Simulation summary

Compound & Symmetry & System & Theory & Remark & Result \\
\hline
TiTaGe2 & Amm2 & (010) facet, 6.0 Å film & PET-OMat-S (machine-learned potential) & doubtful & surface energy 1.40 J/m2 \\
rhombohedral InSe & - & arsenic at the selenium position (AsSe) (site 1 of 2), 1 in 14 & LDA & - & theoretical gap between filled and empty levels 0.000 eV \\
IrPtSi2 & Pmn21 & - & LDA & - & lattice constant a 3.534 Å; lattice constant b 5.409 Å; lattice constant c 6.003 Å; density 12.83 g/cm³; mean distance to the nearest neighbour 2.395 Å; shortest distance between two atoms 2.394 Å \\
Mg3ZnSi4N8 & P1 & - & B3LYP & doubtful: it includes the strain energy of another functional's geometry & energy of mixing from ZnSiN2 and MgSiN2 in the Pna21 structure -2.854 meV/atom \\
YSc3B8 & P6/mmm & neutral boron vacancy (VB) (site 2 of 2), 24-atom cell & rSCAN & - & density of states within about 0.4 eV of the Fermi level 0.311 states/eV per atom \\
Hf4N3 & R3m & - & MACE-MPA-0 (machine-learned potential) & - & energy of formation -1.56 eV/atom \\
Zn2SSe & C222 & neutral Se vacancy, under +0.75% of biaxial strain in the (110) plane ({100} on the underlying cubic axes), 32-atom cell & HSE06@PBE & - & theoretical widest gap near the Fermi level 2.286 eV; theoretical gap between filled and empty levels 2.286 eV \\
Na2HCl & - & (11-20)-cut slab, about 7 Å thick ({110} on the underlying cubic axes), with F for the outermost Cl & PBEsol & - & ionization energy 3.97 eV \\